r2SCAN+rVV10//rev-vdW-DF2 predicts that adsorbed CH3CHOH on a ruthenium (0001) surface already covered with 1.3 ethylbenzene molecules per square nanometer (1.59 nm² cell, PhEt: ethylbenzene) (remark: the same calculation in rev-vdW-DF2 missed its lab check on clean surfaces; the clean surface's cell may differ in width) has a change in adsorption energy relative to the clean surface (positive = weaker binding) of 0.23 eV.
r2SCAN+rVV10//rev-vdW-DF2 predicts that SiCl on Si/Mo(110) at an Si precoverage of 16.9 atoms/nm² (1.12 nm² cell) (remark: the same calculation in rev-vdW-DF2 missed its lab check on clean surfaces; the surface itself rearranges; an adsorbed state may be short-lived) has a change in adsorption energy relative to the clean surface (positive = weaker binding) of 1.62 eV.
rev-vdW-DF2 gives Ir(EtCp)(chd) adsorbed on Ir(211) precovered with 1.6 (EtCp) per nm² (1.82 nm² cell, chd: 1,3-cyclohexadiene) (remark: this method missed its lab check on clean surfaces; it binds differently on the clean surface) a change in adsorption energy relative to the clean surface (positive = weaker binding) of 1.96 eV.
optB88-vdW//rev-vdW-DF2 gives Rh(C2H4)2Cp adsorbed on Rh(111) precovered with 10.2 O per nm² (1.57 nm² cell) (remark: the same calculation in rev-vdW-DF2 missed its lab check on clean surfaces; it binds differently on the clean surface) a change in adsorption energy relative to the clean surface (positive = weaker binding) of -0.07 eV.
optB88-vdW//rev-vdW-DF2 predicts that Cp adsorbed on Si-terminated CoSi2(111) precovered with 2.0 Co(Cp) per nm² (1.49 nm² cell) (remark: the same calculation in rev-vdW-DF2 missed its lab check on clean surfaces; the clean surface's cell may differ in width) has a change in adsorption energy relative to the clean surface (positive = weaker binding) of 0.10 eV.